Computed values

At the RPBE//rev-vdW-DF2 level, Ir(s) growth from the gas-phase reactants IrH(CO)<sub>4</sub> + 2 O<sub>2</sub> with 4 CO<sub>2</sub> and 1/2 H<sub>2</sub> as gaseous by-products (remark: this method missed its lab check, putting depositions too far uphill) shows a ΔE<sub>rxn</sub> (electronic) of -9.64 eV, a reaction free energy at 200 °C with each gas at 1 bar of -10.06 eV, a reaction free energy at 300 °C with each gas at 1 bar of -10.16 eV and a reaction free energy at 400 °C with each gas at 1 bar of -10.27 eV.
According to optB88-vdW//rev-vdW-DF2, the reaction Ru(acac)3(g) + 3/2 H2(g) → Ru(s) + 6 C2H4(g) + 3 CO2(g) (acac: acetylacetonate) (remark: this method missed its lab check, putting depositions too far uphill) has a ΔE<sub>rxn</sub> (electronic) of 3.09 eV, a reaction free energy at 200 °C with each gas at 1 bar of -2.18 eV, a reaction free energy at 300 °C with each gas at 1 bar of -3.22 eV and a reaction free energy at 400 °C with each gas at 1 bar of -4.24 eV.
At the r2SCAN+rVV10//rev-vdW-DF2 level, the reaction Mo((CH3)3CN)2(N(CH3)2)2(g) + 6 AlH3(N(CH3)3)(g) → Mo(s) + 6 AlH2(N(CH3)2)(g) + 4 N(CH3)3(g) + 3 C2H6(g) (remark: this method missed its lab check, putting depositions too far uphill) shows a ΔE<sub>rxn</sub> (electronic) of 1.17 eV, a reaction free energy at 200 °C with each gas at 1 bar of -3.37 eV, a reaction free energy at 300 °C with each gas at 1 bar of -4.30 eV and a reaction free energy at 400 °C with each gas at 1 bar of -5.21 eV.
According to optB88-vdW//rev-vdW-DF2, the process that consumes Mo(C<sub>6</sub>H<sub>6</sub>)<sub>2</sub>(g), 2 SiHCl<sub>3</sub>(g) and 2 H<sub>2</sub>(g) to deposit MoSi<sub>2</sub>(s) and evolve 2 C<sub>6</sub>H<sub>6</sub>(g) and 6 HCl(g) (remark: this method missed its lab check, putting depositions too far uphill) has a ΔE<sub>rxn</sub> (electronic) of 2.02 eV, a reaction free energy at 200 °C with each gas at 1 bar of -0.04 eV, a reaction free energy at 300 °C with each gas at 1 bar of -0.46 eV and a reaction free energy at 400 °C with each gas at 1 bar of -0.88 eV.
According to rev-vdW-DF2, the reaction Rh(CH2CHCH2)(CO)2(g) + 1/2 CH3OH(g) → Rh(s) + CH3CHCH2(g) + 1/2 HCHO(g) + 2 CO(g) (remark: this method missed its lab check, putting depositions too far uphill) has a ΔE<sub>rxn</sub> (electronic) of 1.24 eV, a reaction free energy at 200 °C with each gas at 1 bar of -0.25 eV, a reaction free energy at 300 °C with each gas at 1 bar of -0.53 eV and a reaction free energy at 400 °C with each gas at 1 bar of -0.81 eV.
At the optB88-vdW//rev-vdW-DF2 level, the reaction ScCp2Cl(g) + 4 Al(CH3)3(g) → Al3Sc(s) + AlCl(g) + 22/5 CpH(g) + 49/5 H2(g) (remark: this method missed its lab check, putting depositions too far uphill) shows a ΔE<sub>rxn</sub> (electronic) of 9.78 eV, a reaction free energy at 200 °C with each gas at 1 bar of 3.61 eV, a reaction free energy at 300 °C with each gas at 1 bar of 2.65 eV and a reaction free energy at 400 °C with each gas at 1 bar of 1.69 eV.
At the RPBE//rev-vdW-DF2 level, the reaction Ir(CH2CHCH2)3(g) + 3/2 Al(CH3)2Cl(g) → IrAl(s) + 1/2 AlCl3(g) + 3 CH3CHCH2(g) + 3/2 C2H2(g) + 3/2 H2(g) (remark: this method missed its lab check, putting depositions too far uphill) shows a ΔE<sub>rxn</sub> (electronic) of 0.50 eV, a reaction free energy at 200 °C with each gas at 1 bar of -2.52 eV, a reaction free energy at 300 °C with each gas at 1 bar of -3.08 eV and a reaction free energy at 400 °C with each gas at 1 bar of -3.63 eV.
At the rev-vdW-DF2 level, the reaction 2 RuCl4(g) + 3 SiHCl3(g) + 7 H2(g) → Ru2Si3(s) + 17 HCl(g) (remark: this method missed its lab check, putting depositions too far uphill) shows a ΔE<sub>rxn</sub> (electronic) of -0.19 eV, a reaction free energy at 200 °C with each gas at 1 bar of -3.38 eV, a reaction free energy at 300 °C with each gas at 1 bar of -4.04 eV and a reaction free energy at 400 °C with each gas at 1 bar of -4.70 eV.
At the rev-vdW-DF2 level, the reaction Ta((CH3)3CN)(N(CH3)2)3(g) + Si2H6(g) → TaSi2(s) + CH3C(CH2)CH3(g) + 2 CH3NCH2(g) + 2 HCN(g) + 13/2 H2(g) (remark: this method missed its lab check, putting depositions too far uphill) shows a ΔE<sub>rxn</sub> (electronic) of 6.27 eV, a reaction free energy at 200 °C with each gas at 1 bar of -0.99 eV, a reaction free energy at 300 °C with each gas at 1 bar of -2.25 eV and a reaction free energy at 400 °C with each gas at 1 bar of -3.53 eV.
At the optB88-vdW//rev-vdW-DF2 level, the reaction 3 Mo(PF3)6(g) + SiCl4(g) + 2 H2(g) → Mo3Si(s) + 18 PF3(g) + 4 HCl(g) (remark: this method missed its lab check, putting depositions too far uphill) shows a ΔE<sub>rxn</sub> (electronic) of 11.53 eV, a reaction free energy at 200 °C with each gas at 1 bar of -2.43 eV, a reaction free energy at 300 °C with each gas at 1 bar of -5.08 eV and a reaction free energy at 400 °C with each gas at 1 bar of -7.66 eV.
At the optB88-vdW//rev-vdW-DF2 level, the reaction 2 Co(Me-amd)2(g) + 11 AlH3(N(CH3)3)(g) → Co2Al9(s) + 2 AlH2(Me-amd)(g) + 11 N(CH3)3(g) + 2 CH3CN(g) + 2 HCN(g) + 31/2 H2(g) + 2 CH4(g) (Me-amd: N,N'-dimethylacetamidinate) (remark: this method missed its lab check, putting depositions too far uphill) shows a ΔE<sub>rxn</sub> (electronic) of -1.65 eV, a reaction free energy at 200 °C with each gas at 1 bar of -15.71 eV, a reaction free energy at 300 °C with each gas at 1 bar of -18.35 eV and a reaction free energy at 400 °C with each gas at 1 bar of -21.01 eV.
According to optB88-vdW//rev-vdW-DF2, the reaction 5/2 TiSi(s) + SiHCl3(g) → 7/4 TiSi2(s) + 3/4 TiCl4(g) + 1/2 H2(g) (remark: this method missed its lab check, putting depositions too far uphill) has a ΔE<sub>rxn</sub> (electronic) of -0.29 eV, a reaction free energy at 200 °C with each gas at 1 bar of -0.48 eV, a reaction free energy at 300 °C with each gas at 1 bar of -0.52 eV and a reaction free energy at 400 °C with each gas at 1 bar of -0.55 eV.
According to RPBE//rev-vdW-DF2, the reaction 3 Al(CH3CH(CH2)CH3)3(g) + Cu(P(CH3)3)(acac)(g) → CuAl2(s) + Al(CH3CH(CH2)CH3)2(acac)(g) + 7 CH3C(CH2)CH3(g) + P(CH3)3(g) + 7/2 H2(g) (acac: acetylacetonate) (remark: this method missed its lab check, putting depositions too far uphill) has a ΔE<sub>rxn</sub> (electronic) of 0.84 eV, a reaction free energy at 200 °C with each gas at 1 bar of -5.95 eV, a reaction free energy at 300 °C with each gas at 1 bar of -7.15 eV and a reaction free energy at 400 °C with each gas at 1 bar of -8.36 eV.
According to rev-vdW-DF2, the reaction 2 Ni(Me-amd)2(g) + 1/2 Si2H6(g) → Ni2Si(s) + 4 CH3NC(CH3)NCH2(g) + 7/2 H2(g) (Me-amd: N,N'-dimethylacetamidinate) (remark: this method missed its lab check, putting depositions too far uphill) has a ΔE<sub>rxn</sub> (electronic) of 1.80 eV, a reaction free energy at 200 °C with each gas at 1 bar of -2.15 eV, a reaction free energy at 300 °C with each gas at 1 bar of -2.83 eV and a reaction free energy at 400 °C with each gas at 1 bar of -3.51 eV.
At the RPBE//rev-vdW-DF2 level, the reaction 13/3 [Al(CH3)2Cl]2(g) + TiI4(g) → Al3Ti(s) + 13/3 Al(CH3)Cl2(g) + 4/3 AlI3(g) + 13 CH3(g) (remark: this method missed its lab check, putting depositions too far uphill) shows a ΔE<sub>rxn</sub> (electronic) of 25.79 eV, a reaction free energy at 200 °C with each gas at 1 bar of 14.97 eV, a reaction free energy at 300 °C with each gas at 1 bar of 13.02 eV and a reaction free energy at 400 °C with each gas at 1 bar of 11.10 eV.
At the optB88-vdW//rev-vdW-DF2 level, the reaction W(C6H6)2(g) + 4 SiH3Cl(g) → WSi2(s) + 2 SiCl2(g) + 6 C2H2(g) + 6 H2(g) (remark: this method missed its lab check, putting depositions too far uphill) shows a ΔE<sub>rxn</sub> (electronic) of 13.11 eV, a reaction free energy at 200 °C with each gas at 1 bar of 5.93 eV, a reaction free energy at 300 °C with each gas at 1 bar of 4.60 eV and a reaction free energy at 400 °C with each gas at 1 bar of 3.26 eV.